DFT results

| compound | space group | system | functional | remark | me* [m_0] |
|---|---|---|---|---|---|
| chalcopyrite lithium indium diselenide | - | - | DFT-r2SCAN | - | 0.25 |
| BaCd2P2 | P-3m1 | (0001) in-plane biaxial strain of +1.6% | DFT-PBE | doubtful | 0.14 |
| Pb2ZrTiO6 (PZT 50/50) | Amm2 | uniaxial [100] strain of -2% | vdW-DF-C09 | - | 0.31 |
| Zn2SSe | P3m1 | (0001) in-plane biaxial strain of -1.5% | MS2 | - | 0.16 |
| Ni3TeO6 (nickel orthotellurate) | R3 | - | DFT-r2SCAN | - | 0.39 |
| Ba3Ga3Si2NbO14 | P321 | - | DFT (LDA) | - | 0.92 |
| GeS (germanium monosulfide) | - | sheet | DFT-PBE | doubtful: it relaxed to a cell whose proportions differ from the given one's by over 8% | 0.31 |
| NaLiAs2Se4 | Cm | - | mBJ | - | 0.12 |
| InAlS3 | Cm | - | TASK | doubtful | 0.43 |
| NaMnAs | P4/nmm | (110) in-plane biaxial strain of -2.4% | TASK | - | 1.62 |
| Hf3ZrO8 | Amm2 | +2.25% shear deformation between [010] and [100] | DFT-PBE | - | 0.93 |
| Sr2SnTiO6 | Pmm2 | - | DFT-PBEsol | - | 1.12 |
| Th2N2BrCl | P21/m | - | DFT-r2SCAN | - | 0.71 |
| HfSiO4 (hafnium silicate) | C2 | under an applied pressure of 4 GPa | r²SCAN+rVV10 | - | 0.74 |
| SnPtS4 | P3m1 | (0001) in-plane biaxial strain of +1.6% | PBE+D3(BJ) | - | 0.55 |
| wolframite-type nickel tungstate | - | uniaxial [100] strain of +1.2% | DFT-PBE | - | 0.94 |
| LiInO2 | R-3m | - | LDA (VWN) | - | 0.33 |
| rock-salt CaSe | Fm-3m | +1.5% uniaxial strain along [110] | DFT-PBE | doubtful | 0.41 |
| In2AlN3 | Immm | on the lattice of Sc2AlN3 | DFT (LDA) | - | 0.30 |
| argutite (germanium dioxide) | - | under an applied pressure of 9 GPa | DFT-PBEsol | - | 0.26 |
| Rb2CaH4 | I4/mmm | -3% biaxial strain in the (110) plane, other dimensions held | DFT-r2SCAN | - | 0.77 |
| Pb2HfTiO6 | Fm-3m | - | DFT-r2SCAN | doubtful | 0.85 |
| SrSn3O4 | Cm | - | rev-vdW-DF2 | - | 0.91 |
| rhombohedral Al4C3 | R-3m | +4.5% biaxial strain in the (0001) plane, other dimensions held | DFT-r2SCAN | - | 0.30 |
| Sc3In3AlN7 | Cm | (001) in-plane biaxial strain of +2% | mBJ | - | 0.65 |
| Cd2MgS2Se | Imm2 | - | DFT-PBEsol | - | 0.15 |
| LaLuO3 (lanthanum lutetium oxide) | R-3c | - | vdW-DF2 | - | 4.18 |
| WMoO6 | Cmm2 | - | vdW-DF-C09 | doubtful | 0.40 |
| GeSi5N8 | I-4 | +4.5% biaxial strain in the (100) plane, other dimensions held | optB88-vdW | - | 0.58 |
| Cd3In2GeO8 | Cm | - | DFT-PBE | - | 0.15 |
| Li2BaTa2O7 | I4/mmm | -0.75% uniaxial strain along [110] | vdW-DF-cx | - | 0.42 |
| Al4PN3 | Cm | - | r²SCAN+D4 | - | 0.29 |